Computed values

Within RPBE on rescaled r²SCAN geometries, a Br interstitial in cubic NiAl (space group Pm3̄m) (in equilibrium with HBr and H₂ at 1 bar each, compound phases excluded) (remark: not checked against measurements; the small cell strains the interstitial, raising its energy) is found to have a log10 of the equilibrium concentration of dissolved Br in atoms per host atom at 100 °C of -109.7, a log10 of the equilibrium concentration of dissolved Br in atoms per host atom at 400 °C of -62.9 and a log10 of the equilibrium concentration of dissolved Br in atoms per host atom at 800 °C of -41.2.
Within r²SCAN+rVV10 on rescaled r²SCAN geometries, a Br interstitial in cubic Rh (space group Fm3̄m) (Br₂ partial pressure of 1 bar, provided no compound precipitates) (remark: not checked against measurements; the small cell strains the interstitial, raising its energy) is found to have a log10 of the equilibrium concentration of dissolved Br in atoms per host atom at 100 °C of -101.4, a log10 of the equilibrium concentration of dissolved Br in atoms per host atom at 400 °C of -58.5 and a log10 of the equilibrium concentration of dissolved Br in atoms per host atom at 800 °C of -38.6.
Vacancy-trapped bromine in cubic Mo (space group Im3̄m) (vacancies in thermal equilibrium, Br₂ partial pressure of 1 bar, neglecting compound formation) was studied in r²SCAN+rVV10 on rescaled r²SCAN geometries (remark: not checked against measurements), where its log10 of the equilibrium concentration of dissolved Br in atoms per host atom at 100 °C equals -48.5, its log10 of the equilibrium concentration of dissolved Br in atoms per host atom at 400 °C equals -28.6 and its log10 of the equilibrium concentration of dissolved Br in atoms per host atom at 800 °C equals -19.3.
Within RPBE on rescaled r²SCAN geometries, a Br interstitial in tetragonal CuAl₂ (space group I4/mcm) (Br₂ partial pressure of 1 bar, provided no compound precipitates) (remark: not checked against measurements; the small cell strains the interstitial, raising its energy) is found to have a log10 of the equilibrium concentration of dissolved Br in atoms per host atom at 100 °C of -38.9, a log10 of the equilibrium concentration of dissolved Br in atoms per host atom at 400 °C of -23.8 and a log10 of the equilibrium concentration of dissolved Br in atoms per host atom at 800 °C of -16.8.
Vacancy-trapped bromine in cubic W (space group Im3̄m) (vacancies in thermal equilibrium, Br₂ partial pressure of 1 bar, neglecting compound formation) was studied in PBEsol on rescaled r²SCAN geometries (remark: not checked against measurements), where its log10 of the equilibrium concentration of dissolved Br in atoms per host atom at 100 °C equals -58.2, its log10 of the equilibrium concentration of dissolved Br in atoms per host atom at 400 °C equals -33.9 and its log10 of the equilibrium concentration of dissolved Br in atoms per host atom at 800 °C equals -22.5.
A Br interstitial in orthorhombic TiSi₂ (space group Fddd) (Br on the Si site with the host atom pushed off it, p(HBr) = p(H₂) = 1 bar, assuming no compound formation) was studied in r²SCAN+rVV10 on rescaled r²SCAN geometries (remark: not checked against measurements), where its log10 of the equilibrium concentration of dissolved Br in atoms per host atom at 100 °C equals -64.1, its log10 of the equilibrium concentration of dissolved Br in atoms per host atom at 400 °C equals -37.9 and its log10 of the equilibrium concentration of dissolved Br in atoms per host atom at 800 °C equals -25.7.